Computed values

formula & space group & case & method & remark & result \\
\hline
Y$_9$Cu$_2$Pd$_{22}$Au$_3$ & P1 & pair in the close arrangement & HSE & - & density of states within about 0.4 eV of the Fermi energy 0.278 states/eV per atom \\
Ca$_2$RuIr$_3$Si$_4$ & P$\bar{4}$m2 & ruthenium-site palladium, 1-in-4 replacement & HSE & - & density of states within about 0.4 eV of the Fermi energy 0.335 states/eV per atom \\
Hf$_2$ZrMo$_3$N$_6$ & P$\bar{6}$2m & - & N12 & - & density of states within about 0.4 eV of the Fermi energy 0.307 states/eV per atom \\
SrScAg$_2$ & P4/mmm & silver-site gold, 1-in-16 replacement & GGA-PBEsol & - & density of states within about 0.4 eV of the Fermi energy 0.778 states/eV per atom \\
Au$_4$Ag$_3$Cd$_2$ & C2/m & - & r²SCAN & doubtful & density of states within about 0.4 eV of the Fermi energy 0.245 states/eV per atom \\
Hf$_2$Nb$_2$Ti$_3$C$_7$ & R$\bar{3}$m & hafnium-site zirconium, dopant: Zr, 25% & N12 & - & density of states within about 0.4 eV of the Fermi energy 0.234 states/eV per atom \\
ZrTiCu$_2$Si$_4$ & P4mm & neutral silicon self-interstitial, 32-atom simulation cell & DFT-LDA & - & density of states within about 0.4 eV of the Fermi energy 0.242 states/eV per atom \\
K$_4$W$_2$OCl$_{10}$ & Fmmm & - & r²SCAN & - & density of states within about 0.4 eV of the Fermi energy 0.619 states/eV per atom \\
Ru$_2$CoAl$_3$ & P4/nmm & neutral aluminum antisite on the ruthenium site (site 2 of 2), 24-atom simulation cell & DFT-LDA & - & density of states within about 0.4 eV of the Fermi energy 0.407 states/eV per atom \\
BaCaRh$_2$Ge$_2$ & P4mm & germanium-site antimony (site 2 of 2), 1-in-8 replacement & r2SCAN+SOC & doubtful: the average over energy may be far from the value at the Fermi level itself, and can even change the other way & density of states within about 0.4 eV of the Fermi energy 0.491 states/eV per atom \\
NbPd14Au & P4/mmm & - & HSE03 & - & density of states within about 0.4 eV of the Fermi energy 0.762 states/eV per atom \\
Ni$_3$GeSe$_4$ & I$\bar{4}$2m & neutral vacancy on the nickel sublattice (site 2 of 2), 32-atom simulation cell & HSE & - & density of states within about 0.4 eV of the Fermi energy 0.587 states/eV per atom \\
BaAg$_2$GeSe$_4$ & I$\bar{4}$2m & - & GGA-PBEsol & - & density of states within about 0.4 eV of the Fermi energy 0.035 states/eV per atom \\
ordered Cd$_{0.25}$Hg$_{0.75}$S & Pm$\bar{3}$m & - & r2SCAN+rVV10 & - & density of states within about 0.4 eV of the Fermi energy 0.296 states/eV per atom \\
MoGeSi & P4/mmm & - & GGA-PBEsol & - & density of states within about 0.4 eV of the Fermi energy 0.190 states/eV per atom \\
CsAgF3 & C2/m & Cu substituting for Ag, 1 in 6 & GGA-PBEsol & - & density of states within about 0.4 eV of the Fermi energy 0.256 states/eV per atom; near-E$_F$ spin polarization 3.58 %; total magnetization of the cell 0.104 Bohr magnetons \\